Calculated properties

Crystal & Space group & Method & ΔHf [eV/atom] \\
\hline
Ba2BiTe & Cmcm, no. 63 & r²SCAN+rVV10 & -1.52 \\
K2PaPo3 & C2/m & r²SCAN+rVV10 & -1.01 \\
Ni14PtAl & Amm2, no. 38 & DFT-r2SCAN & -0.10 \\
PbMnCl6 & R-3m, no. 166 & r²SCAN+U+rVV10 & -1.06 \\
Au4Ga3 & I4/mmm, no. 139 & DFT-r2SCAN & -0.14 \\
SrAg2Te2 & P-3m1, no. 164 & r²SCAN+rVV10 & -0.84 \\
La2Mg16Rh & R3m & DFT-r2SCAN & -0.10 \\
Ir5Ga4Al & P4/mmm & DFT-r2SCAN & -0.55 \\
YCd2SbO6 & R3, no. 146 & DFT-r2SCAN & -2.09 \\
Eu2DyNbO6 & I4/m, no. 87 & DFT-r2SCAN & -3.35 \\
Cr2ZnC & P63/mmc, no. 194 & DFT-r2SCAN & 0.03 \\
La2Rh2Ag & Immm, no. 71 & DFT-r2SCAN & -0.62 \\